{"formula": "MgV₂O₄", "sg": "I4₁/a, tetragonal", "xc": "r2SCAN+U", "single-crystal elastic constant C16 [GPa]": -1.6}
{"formula": "GaSnSe₂", "sg": "I4/mcm, tetragonal", "xc": "r2SCAN+rVV10", "D(E_F) [per eV per atom]": 0.30}
{"formula": "LaCu₂GaGe", "sg": "P4/nmm, tetragonal", "xc": "r²SCAN", "enthalpy of formation [eV atom⁻¹]": -0.57}
{"formula": "Ag₂TcBr₄F₂", "sg": "P1̄, triclinic", "xc": "r2SCAN+rVV10", "E_hull [meV atom⁻¹]": 21, "cohesive energy [eV atom⁻¹]": 3.30, "density ρ [g/cm^3]": 5.70}
{"formula": "CaYPdAu", "sg": "Amm2, orthorhombic", "xc": "r²SCAN", "single-crystal elastic constant C11 [GPa]": 103, "single-crystal elastic constant C12 [GPa]": 62.6, "single-crystal elastic constant C13 [GPa]": 62.5, "single-crystal elastic constant C22 [GPa]": 89.7, "single-crystal elastic constant C23 [GPa]": 46.6, "single-crystal elastic constant C33 [GPa]": 110}
{"formula": "Nd₂NI₃", "sg": "C2/m, monoclinic", "xc": "r2SCAN+rVV10", "effective mass of electrons in the layer plane [m_0]": 1.1, "conduction-band density-of-states effective mass [m_0]": 1.2, "effective DOS N_c (T = 300 K) [cm^-3]": 3.2e+19, "ΔE to next CB [eV]": 1.23, "hole effective mass [m_0]": 2.1, "intralayer hole effective mass [m_0]": 1.5}
{"formula": "NiPdAu2", "sg": "P4/mmm", "xc": "r²SCAN", "average Bader charge of Ni [e]": 0.43, "average Bader charge of Pd [e]": 0.05, "average Bader charge of Au [e]": -0.24}
{"formula": "C₁₁H₁₄N₂O₃Pt", "sg": "P1̄, triclinic", "xc": "r2SCAN+rVV10", "E_coh (SOC) [eV atom⁻¹]": 4.74}
{"formula": "Ba₂SrPt₂", "sg": "P4/mbm, tetragonal", "xc": "r²SCAN", "ħω_p [eV]": 1.89, "RMS Fermi velocity [×10⁵ m/s]": 3.76, "ρ_0 × λ [×10⁻¹⁶ Ω m²]": 56.5, "minimum plasma frequency [eV]": 1.81, "maximum plasma energy ħω_p [eV]": 1.93, "best-axis ρλ [×10⁻¹⁶ Ω m²]": 56.3}
{"formula": "Ca₂IrO₄", "sg": "Pbca, orthorhombic", "xc": "r²SCAN", "B/G": 3.29, "longitudinal sound velocity [km s⁻¹]": 5.66, "transverse sound velocity [km s⁻¹]": 2.63, "average sound speed v_avg [km s⁻¹]": 2.96, "Debye characteristic temperature [K]": 379, "minimum lattice contribution to the thermal conductivity [W/(m K)]": 1.1}
{"formula": "C10H12N4O2SZn", "sg": "P-1", "xc": "r2SCAN+rVV10", "hole effective mass m_h* at 6° from [100] [m_0]": 6.0, "hole effective mass at 12° from the c* axis [m_0]": 17, "m_h* (16° from b) [m_0]": 43}
{"formula": "Ba₃Cu₄Si₂", "sg": "C2/m, monoclinic", "xc": "r²SCAN", "ρλ along the worst axis [×10⁻¹⁶ Ω m²]": 71.0}
{"formula": "Ti₄AgC₃", "sg": "P6₃/mmc, hexagonal", "xc": "r²SCAN", "single-crystal elastic constant C11 [GPa]": 370, "single-crystal elastic constant C12 [GPa]": 110, "single-crystal elastic constant C13 [GPa]": 71.5, "single-crystal elastic constant C33 [GPa]": 288, "single-crystal elastic constant C44 [GPa]": 48.9}
{"formula": "Ba₂RhPtIn₄", "sg": "Amm2, orthorhombic", "xc": "r²SCAN", "K_0 [GPa]": 48}
{"formula": "CaLa3Ru", "sg": "P1", "xc": "r²SCAN", "ρλ along the worst axis [×10⁻¹⁶ Ω m²]": 54.5}
{"formula": "FeTe2O5", "sg": "Pna21", "xc": "r2SCAN+U shifted to the HSE06 gap", "theoretical excess of the optical onset over the energy gap [eV]": 0.14, "optical absorption edge at 10 μm⁻¹ (direct transitions only) [eV]": 3.98, "α_direct at λ = 589 nm [per μm]": 0.00, "limiting efficiency of a 0.5-micrometre-thick solar cell based on the direct absorption spectrum [%]": 10.9}
{"formula": "FrFeMo₂O₈", "sg": "P3̄, trigonal", "xc": "HSE06", "largest absolute integrated magnetization in any Fe atomic sphere [μ_B]": 4.08}
{"formula": "MgPdAu₆", "sg": "Fmmm, orthorhombic", "xc": "r²SCAN", "unscreened free-electron (Drude) plasma energy [eV]": 7.20, "minimum unscreened plasma energy over polarizations [eV]": 6.71, "−ε′/ε″ (633 nm)": 0.92, "solar energy absorption of an opaque layer [%]": 27, "T_vis of a 10 nm film [%]": 41, "hyperbolic bandwidth [eV]": 0.00}
{"formula": "YbHCl", "sg": "P4/nmm, tetragonal", "xc": "r²SCAN", "number of electrons in occupied 3p states per Cl atom": 5.3, "centre of gravity of the occupied Cl 3p states with respect to the top of the valence band [eV]": -6.50}
{"formula": "Ti₃NiIr₂ZnAl₂", "sg": "Amm2, orthorhombic", "xc": "r²SCAN", "magnitude of C_Q(Zn) [MHz]": 11.6, "highest zero-field quadrupole resonance frequency of the Zn nuclei [MHz]": 3.39, "V_zz at the Al nucleus [×10²¹ V/m²]": 1.38, "(V_xx − V_yy)/V_zz at the Al site": 0.22, "magnitude of C_Q(Al) [MHz]": 4.88, "highest zero-field quadrupole resonance frequency of the Al nuclei [MHz]": 1.45}
{"formula": "MgIrCuZn", "sg": "F4̄3m, cubic", "xc": "r²SCAN", "enthalpy of formation [eV atom⁻¹]": -0.22}
{"formula": "CsRbInBr₃", "sg": "Cmmm, orthorhombic", "xc": "r2SCAN+rVV10 shifted to the HSE06 gap", "refractive index n_a at 589 nm": 2.17, "index of refraction along b at a wavelength of 589 nm": 2.01, "c-axis refractive index at 589 nm": 1.91}
{"formula": "NiRh₆Al₅", "sg": "Cmmm, orthorhombic", "xc": "r²SCAN", "number of electrons in occupied 3d states per Ni atom": 8.6, "centre of gravity of the occupied Ni 3d states with respect to the Fermi energy [eV]": -2.31, "number of electrons in occupied 4d states per Rh atom": 8.5, "centre of gravity of the occupied Rh 4d states with respect to the Fermi energy [eV]": -3.16, "number of electrons in occupied 3p states per Al atom": 2.1, "centre of gravity of the occupied Al 3p states with respect to the Fermi energy [eV]": -4.46}
{"formula": "AcRhSbO₆", "sg": "P3̄1c, trigonal", "xc": "r²SCAN", "Rh spin moment magnitude (with SOC) [μ_B]": 0.50, "total spin magnetization with SOC [μB per formula unit]": 0.98}